Computed values

Within HSE06-D3(BJ)//r2SCAN+rVV10, the etch step (*Si)2(*SiF)SiF + HF(g) → (*Si)2SiF2 + *SiHF (HF breaking the Si-Si dimer bond; doped with As; As in place of a subsurface Si, two bonds from the site) on (100) silicon with a 2×1 dimer reconstruction and every dimer atom singly F-terminated (supercell cross-section 1.18 nm²) (remark: not checked against measurements; a state is metallic, and so sensitive to the k-mesh; for very heavy doping, and the dopant's effect is uncertain by about 0.1 eV; its electronic state is in doubt) is found to have a ΔE (separated reactants → product) of -1.28 eV.
the reaction CH2CCH* → CH2CC* + H* on Mo(111) was studied in r2SCAN+rVV10//rev-vdW-DF2 (remark: not checked against measurements), where its ΔE_rxn (species adsorbed separately) equals -0.40 eV.
Within rev-vdW-DF2, the reaction SiH2CH3* → SiHCH3* + H* on Si-terminated MnP-type RhSi(011) (axes b < a < c) (remark: not checked against measurements) is found to have a ΔE_rxn (species adsorbed separately) of -0.10 eV.
Within optB88-vdW//rev-vdW-DF2, AlHI(a) → AlI(a) + H(a) on NiAl(110)-Al/Ni (remark: this method puts whole depositions too far uphill) is found to have a ΔE_rxn (species adsorbed separately) of -0.14 eV.
Within RPBE//rev-vdW-DF2, the elementary step CH2CH* + * → C2H2* + H* on Rh(211) (remark: not checked against measurements) is found to have a ΔE_rxn (species adsorbed separately) of -0.11 eV.
Al(CH3)3Cl(ads) + TiCl3(ads) → Al(CH3)2Cl(ads) + Ti(CH3)Cl3(ads) on Al-terminated γ-TiAl(110) was studied in r2SCAN+rVV10//rev-vdW-DF2 (remark: this method puts whole depositions too far uphill; the energy of spin polarization is rev-vdW-DF2's; the slab's lower magnetic state isn't used), where its ΔE_rxn (species adsorbed separately) equals -1.10 eV.
the conversion of surface-bound Me-amd and CH3OH into surface-bound HMe-amd and CH3O on ruthenium (10-15) (HMe-amd: N,N'-dimethylacetamidine, Me-amd: N,N'-dimethylacetamidinate) was studied in optB88-vdW//rev-vdW-DF2 (remark: not checked against measurements), where its ΔE_rxn (species adsorbed separately) equals -0.38 eV.
The reaction O-H* + Hf(NMe2)4 → O-Hf(NMe2)3* + HNMe2 (Hf(NMe2)4 = tetrakis(dimethylamido)hafnium) at a full inhibitor layer of chlorotrimethylsilane (bound by SiMe3Cl + H* → SiC3H9* + HCl; 2.5 per nm²), less one molecule per cell, on OH-terminated amorphous HfO2 (6.7 OH nm⁻²) (simulation cell cross-section 1.19 nm²) was studied in optB88-vdW//r2SCAN+rVV10 (remark: not checked against measurements; one patch of a glass that a learned potential made), where its adsorbed-product state energy with respect to the isolated reactants equals -1.71 eV and its reaction energy from the separated reactants to the separated products equals -1.54 eV.
SiI2CH3* dissociation to CH3* and SiI2* on the silicon-terminated hexagonal MoSi2(10-11) surface was studied in RPBE//rev-vdW-DF2 (remark: not checked against measurements; the surface itself rearranges), where its ΔE_rxn (species adsorbed separately) equals -0.44 eV.
the reaction CH2* + O* → CH* + OH* on Cu(111) was studied in rev-vdW-DF2 (remark: not checked against measurements), where its ΔE_rxn (species adsorbed separately) equals -0.15 eV.
The reaction Si-C + H2 → Si-H + H-C of one molecule with one Si-C bond in amorphous Si-O-C network in which 9% of the atoms are C and none are H (model stoichiometry Si42C10O64) (3 typical bonds, averaged) was studied in r2SCAN on r2SCAN+rVV10 geometries (remark: the same calculation in r2SCAN+rVV10 missed its lab check on reaction energies; the glass is a bond-switching model), where its reaction energy relative to the gas-phase molecule and the pristine glass (negative = exothermic) equals 1.21 eV.
Within r2SCAN+rVV10, the reaction O-H* + Ru(EtCp)(dmpd) → O-Ru(EtCp)* + Hdmpd (Ru(EtCp)(dmpd) = (2,4-dimethylpentadienyl)(ethylcyclopentadienyl)ruthenium) at a full inhibitor layer of (dimethylamino)trimethylsilane (bound by SiMe3(NMe2) + H* → SiC3H9* + C2H7N; 0.7 per nm²) on methylated amorphous SiO2 with 2.8 Si-CH3/nm² and 1.4 OH/nm² (model of SiOCH) (simulation cell cross-section 1.45 nm²) (remark: not checked against measurements; one patch of a glass that a learned potential made; the slab may have a lower form) is found to have an adsorbed-product state energy with respect to the isolated reactants of 0.10 eV and a reaction energy from the separated reactants to the separated products of 1.77 eV.
the reaction Ti(N(CH3)2)2Cl2* + Al(N(CH3)2)2* → Al(N(CH3)2)2Cl* + Ti(N(CH3)2)2Cl* on Al-terminated Al3Ti(110) was studied in r2SCAN+rVV10//rev-vdW-DF2 (remark: this method puts whole depositions too far uphill), where its ΔE_rxn (species adsorbed separately) equals -0.22 eV.
Within RPBE//rev-vdW-DF2, the reaction Ir(C2H4)(Cp)* → Ir(C2H4)* + (Cp)* on Ir(111) (remark: this method puts whole depositions too far uphill) is found to have a ΔE_rxn (species adsorbed separately) of -0.57 eV.
the reaction TiI* → Ti* + I* on Si/Ti-terminated C54-TiSi2(131) (axes a < b < c) was studied in r2SCAN+rVV10//rev-vdW-DF2 (remark: this method puts whole depositions too far uphill), where its ΔE_rxn (species adsorbed separately) equals 0.78 eV.
Within r2SCAN+rVV10//rev-vdW-DF2, the reaction CH* → C* + H* on Ni/Si-terminated NiSi(111) precovered with 7.8 Si per nm² (cell cross-section 1.16 nm^2) (remark: not checked against measurements; the surface itself rearranges) is found to have a ΔE_rxn (species adsorbed separately) of 0.47 eV.
Within r2SCAN+rVV10//rev-vdW-DF2, splitting of chemisorbed WBr5 into adsorbed WBr4 and a bromine adatom on Si-terminated WSi2(112) with the tetragonal structure (remark: this method puts whole depositions too far uphill; the surface itself rearranges) is found to have a ΔE_rxn (species adsorbed separately) of -0.44 eV.
The reaction B-O + HF → B-F + H-O of one molecule with one B-O bond in borosilicate glass with four B to 15 Si (modelled as Si30B8O72) (at one 1.37 Å bond picked for a low transition state, with the attacked B bonded to 3 O, and the leaving O to 1 B and 1 Si at an angle of 124° to the bond) was studied in PBE0-D3(BJ) on r2SCAN+rVV10 geometries (remark: the same calculation in r2SCAN+rVV10 missed its lab check on reaction energies; the glass is a bond-switching model), where its reaction energy relative to the gas-phase molecule and the pristine glass (negative = exothermic) equals -0.66 eV.
Within HSE06-D3(BJ)//r2SCAN+rVV10, the reaction C2H3O2* + H2O → AcOH + OH* at a full inhibitor layer of acetic acid (bound by AcOH + OH* → C2H3O2* + H2O; 5.6 per nm²) on Cu2O(100) model of the Cu native oxide, with 5.6 bridging OH sites per nm² (simulation cell cross-section 1.43 nm²) (remark: r2SCAN+rVV10 missed its lab check on layers' densities and losses; the reference surface relaxed to a lower form) is found to have an adsorbed-product state energy with respect to the isolated reactants of -0.57 eV, a reaction energy from the separated reactants to the separated products of 0.16 eV and a desorption energy E_des of the gas-phase product of 0.73 eV.
Within RPBE//rev-vdW-DF2, NbI_ads + H_ads -> Nb_ads + HI_ads on NbSi2(10-12) (Si-terminated) (remark: this method puts whole depositions too far uphill; the surface itself rearranges) is found to have a ΔE_rxn (species adsorbed separately) of 2.50 eV.
Within RPBE//r2SCAN+rVV10, the reaction MoO2Br2 → MoO2Br* + Br* on bare Pt(111) (1.07 nm² cell) (remark: not checked against measurements; its electronic state is in doubt) is found to have an adsorbed-product state energy with respect to the isolated reactants of -0.17 eV.
The reaction O-H* + RuO4 → O-RuO3(OH)* on OH-terminated amorphous TiO2 (4.1 OH nm⁻²) (simulation cell cross-section 1.46 nm²) was studied in optB88-vdW//r2SCAN+rVV10 (remark: not checked against measurements; one patch of a glass that a learned potential made), where its adsorbed-product state energy with respect to the isolated reactants equals 0.11 eV.
decomposition of adsorbed Ti(NH3)Br4 to adsorbed TiBr4 and adsorbed NH3 on N/Ti-terminated TiN(100) was studied in rev-vdW-DF2 (remark: this method puts whole depositions too far uphill), where its ΔE_rxn (species adsorbed separately) equals 0.03 eV.
Within rev-vdW-DF2//r2SCAN+rVV10, the reaction SiH2* → SiH* + H* (decomposition of an adsorbed fragment; the group's H moves to a surface Si atom that is bonded to its site) bridging neighbouring atoms of two dimers in one row (Si and Si) on otherwise bare Si(001)-2×1 with one P atom in the nearest like top site that isn't bonded to the site (periodic surface cell, 2.36 nm²) (remark: not checked against measurements) is found to have a reaction energy to the product at the most stable site found of -0.51 eV.